DFT results

Crystal & System & Functional & Remark & Smallest bond length between Al of the adsorbate and Rh of the surface [Å] & Shortest Al_ads–Al_surf distance [Å] \\
\hline
atomic Al adsorbed on Al/Rh-terminated RhAl(110) precovered with 5.9 Cl per nm² & 1.01 nm² cell & rev-vdW-DF2 & an adsorbed state may be short-lived & 2.39 & 2.85 \\